Computed values

With a mean-field microkinetic model on RPBE//rev-vdW-DF2 (worse than guessing on published processes), we obtain for W thermal ALD on W(110) with W(CO)6 as the precursor and HCHO as the co-reactant (doses: 10 Pa for 2 s then 100 Pa for 10 s, with 5 s purges) (remark: this model missed its lab check; the model has no sink for the precursor's carbon, so any that stays limits growth; saturation is unsure, as dense layers rebuild the surface; no growth of W, with solid C favoured; that may be false, as this functional puts deposition too far uphill) a net W growth per cycle (100 °C) of 0.00 atoms/nm², a net W growth per cycle (200 °C) of 0.00 atoms/nm², a net W growth per cycle (300 °C) of 0.00 atoms/nm² and a net W growth per cycle (400 °C) of 0.00 atoms/nm².